Ac2MnO2Se2 in P-1, neutral O vacancy, 28-atom cell by PBEsol+U => total magnetic moment per cell 0.000 μB, largest local spin magnetic moment μ_spin 4.603 μB
Zr₃GeO₈ in I-42m, Mn on the Zr site (Mn_Zr) (8-fold site), 1 of 6 replaced by hybrid DFT (HSE06) => computed energy separation between the highest filled and lowest empty states 1.477 eV, total magnetic moment per cell 3 μB, largest local spin magnetic moment μ_spin 3.248 μB
Zr3NbSe8 in R-3m by PBEsol+DMFT => maximum dynamically screened moment of a d shell in the paramagnetic state 0.280 μB, largest instantaneous d-shell magnetic moment 1.700 μB, effective mass enhancement 1.117
Mg₄YCu in Cmmm, Pb on the Mg site (Pb_Mg) (site 2 of 6), 1 of 32 replaced by DFT (r2SCAN) => substitutional energy -0.74 eV
Sc₃Rh₂ in P-3m1, (0001) face, 5.5 Å thick by r²SCAN+rVV10 (remark: doubtful: it includes the strain energy of another functional's geometry) => surface formation energy 1.13 J m⁻²
tetragonal LaVO₄ in I4₁/amd, Se on the vanadium site (Se_V), 1 of 8 replaced by DFT (r2SCAN) => substitutional energy 8.58 eV
Fr₄HfTe₄ in I-42m, (110) face, 21.9 Å thick by DFT (PBEsol) => surface formation energy 0.18 J m⁻²
La₃Pd₅Si in C2/m, Cu on the Pd site (Cu_Pd) (12-fold site), 1 of 20 replaced by DFT (PBEsol) => electronic DOS in a window of about ±0.4 eV centered on the Fermi energy 0.524 states/eV per atom
Ca₃Ni₄In₄ in I-43m, (001) face, 3.8 Å thick by PET-OMat-S (machine-learned potential) => surface formation energy 0.97 J m⁻²
NbV₃O₁₀ in P1 by hybrid DFT (HSE06) (remark: doubtful: it includes the strain energy of another functional's geometry) => mixing enthalpy with respect to C2/c Nb₂O₅ and C2/c V₂O₅ 0.496 meV per atom
La₄PtCu₃ in Pmm2 by HISS+SOC => electronic DOS in a window of about ±0.4 eV centered on the Fermi energy 0.692 states/eV per atom
NaHCN2 in Pbcm, Ga substituting for C, 1 in 8 by DFT-LDA (remark: doubtful: it includes the strain energy of another functional's geometry) => substitutional energy 3.84 eV
ScNbO4 in C2/c by DFT (r2SCAN) => volume per atom 11.0 Å³/atom
TiSnPt2S8 in P2/m, neutral Sn-on-S antisite (site 4 of 4), 24-atom cell, from the pure elements by SCAN+rVV10 (remark: doubtful: it includes the strain energy of another functional's geometry) => E_form 1.22 eV
Cu₅Al₂ in R-3m, (10-11) face, 11.5 Å thick by EAM (force field) (remark: doubtful: the cells may differ in a second way, such as a distortion that only some of them made, so their differences needn't come from the stated change) => surface formation energy 1.42 J m⁻²
InGa4AlSb6 in Cm, (010) surface, 19.6 Å film by BLYP => ionization potential 4.29 eV
Fe₇Ir in I4/mmm, neutral missing Ir atom (v_Ir), 32-atom simulation cell, Ir-rich chemical potentials by vdW-DF-cx (remark: doubtful: it includes the strain energy of another functional's geometry) => E_form 3.28 eV
Ca₂RhIn₃ in P6₃/mmc, (10-10) face, 15.3 Å thick by DFT (PBEsol) => surface formation energy 0.80 J m⁻²
YCo₂Ga₂ in I4/mmm, (100) face, 8.0 Å thick by DFT (r2SCAN) => surface formation energy 1.92 J m⁻²
RhCo₈ in I4/mmm, neutral antisite Rh on the Co sublattice (Rh_Co) (next to 11 Co and 1 Rh), 27-atom simulation cell, Rh-rich chemical potentials by GAM (remark: doubtful: it includes the strain energy of another functional's geometry) => E_form 0.48 eV
La5Ir2Sn in Fmmm, neutral La vacancy (3-fold site), 32-atom cell, from the pure elements by N12 (remark: doubtful: it includes the strain energy of another functional's geometry) => E_form 2.53 eV
Zr₄C₂SbS in P-6m2, neutral missing S atom (v_S), 32-atom supercell, elemental reference states by MACE-MPA-0 (machine-learned potential) => E_form 3.98 eV
MoFeRhNi in I-4m2, (100) face, 5.5 Å thick by PET-OMat-S (machine-learned potential) => surface formation energy 2.68 J m⁻²
Ba₂ZnSn in P2₁/m by PET-OMat-S (machine-learned potential) => ΔEf -0.45 eV/atom
KNiIrCl₆ in P312, neutral Cl self-interstitial (Clᵢ), 27-atom supercell, elemental reference states by SevenNet-0 (machine-learned potential) => E_form 0.78 eV
UAs2 in Pnma, (010) surface, 5.7 Å film by DFT (PBEsol) => mean nearest-neighbour (NN) spacing 2.681 Å, vertical distance between the film's topmost and bottommost nuclei 4.556 Å, shortest nearest-neighbor distance 2.458 Å
Ni₃Cu in P4/mmm, (110) face, 8.7 Å thick by vdW-DF-cx (remark: doubtful: it includes the strain energy of another functional's geometry) => surface formation energy 2.82 J m⁻²
K₂BaSnI₆ in R3, Cs on the K site (Cs_K) (site 1 of 2), 1 of 6 replaced by DFT (r2SCAN) => lattice parameter a 8.782 Å, unit cell dimension c 22.39 Å, ⟨d⟩ from the doped site to its 6 NNs 3.880 Å, relative change in volume per atom 1.469 %
Ta₄Pt in I4/m, (100) face, 10.6 Å thick by DFT-LDA => work function 4.08 eV
Mg₁₄ZnSi in P-6m2 by vdW-DF2 => electronic DOS in a window of about ±0.4 eV centered on the Fermi energy 0.407 states/eV per atom
Ni2GeO4 in Fd-3m, Bi substituting for Ni, 1 in 8 by r²SCAN+rVV10 (remark: doubtful: it includes the strain energy of another functional's geometry) => substitutional energy 3.61 eV
Ir₂Rh₃ in P-1 by BEEF-vdW => electronic DOS in a window of about ±0.4 eV centered on the Fermi energy 1.200 states/eV per atom